{"compound": "Hf2MoPd", "space_group": "Fm-3m", "method": "DFT (PBEsol)", "DOS within ~0.4 eV of EF [states/eV per atom]": 0.493}
{"compound": "Al2NSc6", "space_group": "Fm-3m", "system": "neutral Sc-site vacancy, supercell size: 36 atoms", "method": "optB88-vdW", "DOS within ~0.4 eV of EF [states/eV per atom]": 0.846}
{"compound": "GeNi3Si2", "space_group": "P2_1/m", "system": "neutral Ge-on-Ni antisite (next to 2 Ge, 4 Ni and 4 Si), supercell size: 24 atoms", "method": "HSE06 hybrid DFT", "DOS within ~0.4 eV of EF [states/eV per atom]": 0.261}
{"compound": "MnCr2GeSe6", "space_group": "R3", "system": "neutral Cr interstitial, 30-atom cell", "method": "r2SCAN meta-GGA", "DOS within ~0.4 eV of EF [states/eV per atom]": 0.267, "spin polarization near EF [%]": 53.95, "net spin magnetization integrated over the cell [μ_B]": 33.77, "maximum atom-resolved spin moment [μ_B]": 4.299}